hydroxylated monoclinic HfO2(001), with 7.6 bridging OH per nm², surface O atom (bonded to 2 Hf, and to Hf of the adsorbate; 0.7 Å below the adsorbate-free surface's top heavy atom; one of 2 alike) beside the adsorbed product of the step O-Hf(NMe2)3* + H2O → O-Hf(NMe2)2(OH)* + HNMe2 (earlier: Hf(NMe2)4 binds at O-H and loses NMe2 as HNMe2), coverage 0.95 per nm²; r²SCAN ΔSCF on r²SCAN+rVV10 geometries (remark: its lab check passed, but had no case like this; the product may have lower forms); BE(O 1s) relative to E_vac of the surface prior to adsorption (single-line experimental calibration) 534.85 eV; oxygen 1s core-electron binding energy shift (ΔCEBE) from the same level in the substrate -0.45 eV; initial-state O 1s chemical shift referenced to the substrate signal -0.50 eV; final-state term of ΔE_B(O 1s) relative to the substrate peak 0.05 eV